Q: What does r2SCAN give for an O atom (neighbours Ga at 1.88 Å (which has 4 O), Ga at 1.95 Å (5 O), In at 2.18 Å (6 O), Zn at 2.22 Å (5 O); 3.56 Å from the defect) at interstitial H (charge -1; as H on metal; nearest metals Ga at 1.6 Å, Zn at 1.8 Å, Ga at 2.9 Å, Ga at 3.2 Å and In at 3.4 Å) in amorphous oxide with a metal composition of In:Ga:Zn = 3:2:1 (remark: such values missed their lab check; a learned potential made the glass; usually not the lowest form at this charge)?
A: The electric quadrupole coupling constant C_Q of the O-17 nucleus is 3.60 MHz and the EFG tensor asymmetry is 0.68.